Calculated properties

* BaLaAuSi3 (Fmmm): r2SCAN meta-GGA plasma frequency 2.47 eV, rms Fermi velocity 3.26 ×10⁵ m/s, resistivity times mean free path 28.7 ×10⁻¹⁶ Ω m², lowest plasma frequency 1.91 eV, highest plasma frequency 2.81 eV, resistivity times mean free path along best axis 22.6 ×10⁻¹⁶ Ω m²
* cubic ordered Ta$_{0.5}$Nb$_{0.5}$ (No. 221): r2SCAN meta-GGA plasma frequency 8.93 eV, rms Fermi velocity 6.46 ×10⁵ m/s, resistivity times mean free path 4.18 ×10⁻¹⁶ Ω m²
* orthorhombic Ca$_{3}$Mg$_{9}$Zn$_{2}$ (No. 71): r2SCAN meta-GGA plasma frequency 5.04 eV, rms Fermi velocity 6.65 ×10⁵ m/s, resistivity times mean free path 13.8 ×10⁻¹⁶ Ω m², lowest plasma frequency 4.37 eV, highest plasma frequency 5.52 eV, resistivity times mean free path along best axis 12.3 ×10⁻¹⁶ Ω m²
* ScCo4Zn8 (I4/mmm): r2SCAN meta-GGA plasma frequency 3.99 eV, rms Fermi velocity 4.46 ×10⁵ m/s, resistivity times mean free path 15.6 ×10⁻¹⁶ Ω m², lowest plasma frequency 3.08 eV, highest plasma frequency 4.38 eV, resistivity times mean free path along best axis 13.2 ×10⁻¹⁶ Ω m²
* NbCoB4 (P6/mmm): r2SCAN meta-GGA plasma frequency 3.51 eV, rms Fermi velocity 4.21 ×10⁵ m/s, resistivity times mean free path 18.1 ×10⁻¹⁶ Ω m², lowest plasma frequency 2.91 eV, highest plasma frequency 4.46 eV, resistivity times mean free path along best axis 11.7 ×10⁻¹⁶ Ω m²
* tetragonal Ti$_{2}$Ni$_{2}$GeSb (No. 122): r2SCAN meta-GGA plasma frequency 2.83 eV, rms Fermi velocity 3.00 ×10⁵ m/s, resistivity times mean free path 18.9 ×10⁻¹⁶ Ω m², lowest plasma frequency 2.67 eV, highest plasma frequency 2.91 eV, resistivity times mean free path along best axis 18.0 ×10⁻¹⁶ Ω m²
* cubic MgIrCuGa (No. 216): r2SCAN meta-GGA plasma frequency 7.18 eV, rms Fermi velocity 8.82 ×10⁵ m/s, resistivity times mean free path 8.97 ×10⁻¹⁶ Ω m²
* SrPd3Al5 (Cmcm): r2SCAN meta-GGA plasma frequency 4.36 eV, rms Fermi velocity 6.16 ×10⁵ m/s, resistivity times mean free path 17.5 ×10⁻¹⁶ Ω m², lowest plasma frequency 2.72 eV, highest plasma frequency 5.55 eV, resistivity times mean free path along best axis 11.8 ×10⁻¹⁶ Ω m²
* Ca5Pd4Ag (P4/mmm): r2SCAN meta-GGA plasma frequency 4.55 eV, rms Fermi velocity 7.55 ×10⁵ m/s, resistivity times mean free path 19.7 ×10⁻¹⁶ Ω m², lowest plasma frequency 4.00 eV, highest plasma frequency 4.81 eV, resistivity times mean free path along best axis 17.8 ×10⁻¹⁶ Ω m²
* hexagonal La$_{3}$Ir$_{2}$In$_{3}$ (No. 189): r2SCAN meta-GGA plasma frequency 3.56 eV, rms Fermi velocity 4.18 ×10⁵ m/s, resistivity times mean free path 17.7 ×10⁻¹⁶ Ω m², lowest plasma frequency 2.99 eV, highest plasma frequency 4.48 eV, resistivity times mean free path along best axis 10.6 ×10⁻¹⁶ Ω m²
* trigonal Rb$_{2}$Hg$_{7}$ (No. 164): r2SCAN meta-GGA plasma frequency 3.52 eV, rms Fermi velocity 6.94 ×10⁵ m/s, resistivity times mean free path 28.8 ×10⁻¹⁶ Ω m², lowest plasma frequency 3.50 eV, highest plasma frequency 3.54 eV, resistivity times mean free path along best axis 27.1 ×10⁻¹⁶ Ω m²
* orthorhombic ZnPt$_{2}$RhO$_{6}$ (No. 65): r2SCAN meta-GGA plasma frequency 2.17 eV, rms Fermi velocity 2.33 ×10⁵ m/s, resistivity times mean free path 35.1 ×10⁻¹⁶ Ω m², lowest plasma frequency 0.75 eV, highest plasma frequency 3.52 eV, resistivity times mean free path along best axis 16.8 ×10⁻¹⁶ Ω m²
* MgAg3Al3 (R-3): r2SCAN meta-GGA plasma frequency 5.44 eV, rms Fermi velocity 9.31 ×10⁵ m/s, resistivity times mean free path 16.4 ×10⁻¹⁶ Ω m², lowest plasma frequency 5.25 eV, highest plasma frequency 5.81 eV, resistivity times mean free path along best axis 14.3 ×10⁻¹⁶ Ω m²
* Y4BiAs2Te (P2/m): r2SCAN+rVV10 plasma frequency 3.47 eV, rms Fermi velocity 6.99 ×10⁵ m/s, resistivity times mean free path 28.8 ×10⁻¹⁶ Ω m², lowest plasma frequency 3.19 eV, highest plasma frequency 3.64 eV, resistivity times mean free path along best axis 27.0 ×10⁻¹⁶ Ω m²
* Fe₂NdSi₂ (#139): r2SCAN meta-GGA plasma frequency 3.88 eV, rms Fermi velocity 5.95 ×10⁵ m/s, resistivity times mean free path 21.7 ×10⁻¹⁶ Ω m², lowest plasma frequency 3.51 eV, highest plasma frequency 4.54 eV, resistivity times mean free path along best axis 18.1 ×10⁻¹⁶ Ω m²
* orthorhombic CaAgSn$_{3}$ (No. 65): r2SCAN meta-GGA plasma frequency 4.50 eV, rms Fermi velocity 8.27 ×10⁵ m/s, resistivity times mean free path 21.3 ×10⁻¹⁶ Ω m², lowest plasma frequency 2.66 eV, highest plasma frequency 5.33 eV, resistivity times mean free path along best axis 15.8 ×10⁻¹⁶ Ω m²